First-principles data

crystal  space group  system  method  remark  result
WC/2.8 nm HfO2/0.4 nm SiO2 gate stack with 1 N in the O layer  -  -  Ours   (LDA)  -  gate threshold voltage 0.386 V; log10 of the gate leakage J_leak -7.20 A/cm²; number of channel carriers per unit area 5.00 10¹²/cm²; gate effective work function 4.59 eV; interface separation work (W_sep) 4.53 J m-2
aluminum oxide chloride  Pmmn  -  DD-r2SCANH  -  Eg^dir − Eg (DD-r2SCANH) 0.17 eV
Si: silicon with 2 Si added, structure 317e91  -  -  Ours   (PBEsol)  -  energy relative to the starting structure 0.00 eV
ZrGa  I41/amd  (001) surface  r²SCAN  -  surface energy σ 1.54 J m-2
cadmium orthosilicate  Fddd  -  r2SCAN+rVV10  -  crystal density 6.08 g cm⁻³; energy relative to competing phases -16 meV atom⁻¹; atomization energy per atom 4.81 eV atom⁻¹
barium aluminum tantalate  Fm-3m  neutral missing O atom  r²SCAN  -  change in net magnetic moment per vacancy 0.00 Bohr magnetons
Rh2CdGe  P4/mmm  (103) surface  r²SCAN  -  work function Φ 4.44 eV
cation-initiated AlSb on In2PAs under +0.9% strain  -  -  Ours   (LDA)  positive if it keeps its carrier in the second material  valence-band lineup -0.339 eV; conduction band offset (CBO) 1.34 eV